Formula, Case, Theory, Remark, Result
gaseous PH2(CF3), name: (trifluoromethyl)phosphine, binary-encounter-Bethe (BEB) theory on Hartree-Fock orbitals with an ωB97M-V threshold, this method missed its lab check, peak total electron-impact ionization cross section 7.75 Å²
gaseous SeH(NHtBu), name: (tert-butylamido)hydridoselenium, binary-encounter-Bethe (BEB) theory on G0W0 levels//ωB97X-D3(BJ), this method missed its lab check, peak total electron-impact ionization cross section 19.0 Å²
gaseous CuCp(NH3), name: ammine(cyclopentadienyl)copper, binary-encounter-Bethe (BEB) theory on G0W0 levels//ωB97X-D3(BJ), not checked against measurements, peak total electron-impact ionization cross section 20.5 Å²; electron energy at the peak of the ionization cross section 82 eV
gaseous InMeCl2, name: dichloro(methyl)indium, binary-encounter-Bethe (BEB) theory on G0W0 levels//ωB97X-D3(BJ), this method missed its lab check, peak total electron-impact ionization cross section 14.1 Å²
gaseous Rh(hfac), name: (hexafluoroacetylacetonato)rhodium, binary-encounter-Bethe (BEB) theory on G0W0 levels//ωB97X-D3(BJ), not checked against measurements; a ground state's spin is unsure, peak total electron-impact ionization cross section 25.0 Å²; electron energy at the peak of the ionization cross section 99 eV
gaseous HOCO, name: hydroxyformyl radical, binary-encounter-Bethe (BEB) theory on G0W0 levels//ωB97X-D3(BJ), this method missed its lab check, peak total electron-impact ionization cross section 4.95 Å²
gaseous GaOBr, name: bromooxogallium, binary-encounter-Bethe (BEB) theory on Hartree-Fock orbitals with an ωB97M-V threshold, this method missed its lab check, peak total electron-impact ionization cross section 8.16 Å²
gaseous BH2(SMe), name: (methanethiolato)borane, binary-encounter-Bethe (BEB) theory on G0W0 levels//ωB97X-D3(BJ), this method missed its lab check, peak total electron-impact ionization cross section 9.68 Å²
gaseous SiH(NHtBu), name: (tert-butylamido)hydridosilicon, binary-encounter-Bethe (BEB) theory on G0W0 levels//ωB97X-D3(BJ), this method missed its lab check, peak total electron-impact ionization cross section 18.2 Å²
gaseous BMe(NMe2)2, name: bis(dimethylamino)(methyl)borane, binary-encounter-Bethe (BEB) theory on Hartree-Fock orbitals with an ωB97M-V threshold, this method missed its lab check, peak total electron-impact ionization cross section 20.2 Å²
gaseous MoBr(CO)3, name: bromotricarbonylmolybdenum, binary-encounter-Bethe (BEB) theory on G0W0 levels//ωB97X-D3(BJ), not checked against measurements, peak total electron-impact ionization cross section 18.5 Å²; electron energy at the peak of the ionization cross section 78 eV
gaseous InMe(OiPr), name: isopropoxo(methyl)indium, binary-encounter-Bethe (BEB) theory on Hartree-Fock orbitals with an ωB97M-V threshold, this method missed its lab check, peak total electron-impact ionization cross section 16.6 Å²
gaseous Si(NMe2)(OMe)3, name: (dimethylamino)trimethoxysilane, binary-encounter-Bethe (BEB) theory on Hartree-Fock orbitals with an ωB97M-V threshold, this method missed its lab check, peak total electron-impact ionization cross section 22.5 Å²
gaseous HfH3(SH), name: trihydrido(sulfanyl)hafnium, binary-encounter-Bethe (BEB) theory on G0W0 levels//ωB97X-D3(BJ), not checked against measurements, peak total electron-impact ionization cross section 10.5 Å²; electron energy at the peak of the ionization cross section 60 eV
gaseous CHClI, name: chloroiodomethyl radical, binary-encounter-Bethe (BEB) theory on G0W0 levels//ωB97X-D3(BJ), this method missed its lab check, peak total electron-impact ionization cross section 11.2 Å²
gaseous NiCp2, name: bis(cyclopentadienyl)nickel, binary-encounter-Bethe (BEB) theory on G0W0 levels//ωB97X-D3(BJ), not checked against measurements, peak total electron-impact ionization cross section 28.0 Å²; electron energy at the peak of the ionization cross section 76 eV
gaseous FeI3, name: iron triiodide, binary-encounter-Bethe (BEB) theory on G0W0 levels//ωB97X-D3(BJ), not checked against measurements, peak total electron-impact ionization cross section 19.4 Å²; electron energy at the peak of the ionization cross section 58 eV
gaseous AlF3(C2H4), name: (ethylene)trifluoroaluminium, binary-encounter-Bethe (BEB) theory on Hartree-Fock orbitals with an ωB97M-V threshold, this method missed its lab check, peak total electron-impact ionization cross section 9.17 Å²
gaseous AlMe2(OiPr), name: isopropoxodimethylaluminium (DMAI), binary-encounter-Bethe (BEB) theory on G0W0 levels//ωB97X-D3(BJ), this method missed its lab check, peak total electron-impact ionization cross section 20.1 Å²
gaseous TeCl3, name: tellurium trichloride, binary-encounter-Bethe (BEB) theory on G0W0 levels//ωB97X-D3(BJ), this method missed its lab check, peak total electron-impact ionization cross section 15.4 Å²
gaseous Cu(OMe), name: methoxocopper, binary-encounter-Bethe (BEB) theory on G0W0 levels//ωB97X-D3(BJ), not checked against measurements, peak total electron-impact ionization cross section 9.39 Å²; electron energy at the peak of the ionization cross section 96 eV
gaseous SiH2(OMe)2, name: dimethoxysilane, binary-encounter-Bethe (BEB) theory on Hartree-Fock orbitals with an ωB97M-V threshold, this method missed its lab check, peak total electron-impact ionization cross section 11.7 Å²
gaseous tBuSH, name: tert-butanethiol, binary-encounter-Bethe (BEB) theory on G0W0 levels//ωB97X-D3(BJ), this method missed its lab check, peak total electron-impact ionization cross section 16.0 Å²
gaseous SeH(SMe), name: hydrido(methanethiolato)selenium, binary-encounter-Bethe (BEB) theory on G0W0 levels//ωB97X-D3(BJ), this method missed its lab check, peak total electron-impact ionization cross section 12.1 Å²